* Co3Ni2AgAl15 [Cm]: SOGGA11 DOS within ~0.4 eV of E$_{F}$ 0.476 states/eV per atom, spin polarization near E$_{F}$ -8.38 %, largest local magnetic moment (spin contribution) 0.465 μ_B
* MoMnCo2 [P4/mmm], neutral Mn vacancy, 32-atom cell: DFT (r2SCAN) (remark: doubtful) DOS within ~0.4 eV of E$_{F}$ 0.910 states/eV per atom, spin polarization near E$_{F}$ -24.18 %, total spin moment m$_{s}$ of the cell 12.68 μ_B, largest local magnetic moment (spin contribution) 3.009 μ_B
* Mg$_{14}$InSn [No. 123], Cd on the Mg site (CdMg) (site 2 of 5), on 1 of 28 sublattice sites: DFT (r2SCAN) DOS within ~0.4 eV of E$_{F}$ 0.373 states/eV per atom
* Ba$_{2}$Mg$_{3}$Ag [No. 166], Sr on the Ba site (SrBa), on 1 of 8 sublattice sites: SOGGA DOS within ~0.4 eV of E$_{F}$ 0.847 states/eV per atom
* Ni$_{6}$ZnGa$_{8}$ [No. 148], neutral Ga-site vacancy (VGa) (6-fold site), periodic cell with 30 atoms: DFT-LDA DOS within ~0.4 eV of E$_{F}$ 0.428 states/eV per atom
* Ca$_{3}$GaO [No. 221], In on the Ga site (InGa), on 1 of 8 sublattice sites: r²SCAN-L DOS within ~0.4 eV of E$_{F}$ 0.544 states/eV per atom
* W$_{2}$Mo$_{4}$C$_{5}$Si [No. 156], Ga on the Si site (GaSi), on 1 of 4 sublattice sites: DFT (r2SCAN) DOS within ~0.4 eV of E$_{F}$ 0.343 states/eV per atom
* ordered NiZr$_{0.875}$Ti$_{0.125}$ [No. 139]: DFT (r2SCAN) DOS within ~0.4 eV of E$_{F}$ 0.907 states/eV per atom, spin polarization near E$_{F}$ 5.28 %, largest local magnetic moment (spin contribution) 1.303 μ_B, alloy formation enthalpy from the I4/mmm parent compounds NiTi and NiZr 2.809 meV atom⁻¹
* LaGaAl [No. 194]: DFT (r2SCAN) DOS within ~0.4 eV of E$_{F}$ 0.540 states/eV per atom
* PtNi$_{2}$Cu$_{5}$ [No. 55], Co on the Ni site (CoNi), on 1 of 8 sublattice sites: DFT (r2SCAN) DOS within ~0.4 eV of E$_{F}$ 0.692 states/eV per atom, spin polarization near E$_{F}$ -20.24 %, total spin moment m$_{s}$ of the cell 3.632 μ_B, largest local magnetic moment (spin contribution) 1.993 μ_B
* AgS$_{2}$ [No. 205]: DFT-LDA DOS within ~0.4 eV of E$_{F}$ 0.446 states/eV per atom
* Ta$_{4}$NbMo$_{2}$C$_{7}$ [No. 8], neutral C-site vacancy (VC) (next to 1 Mo, 2 Nb and 3 Ta), periodic cell with 42 atoms: hybrid DFT (HSE06) DOS within ~0.4 eV of E$_{F}$ 0.315 states/eV per atom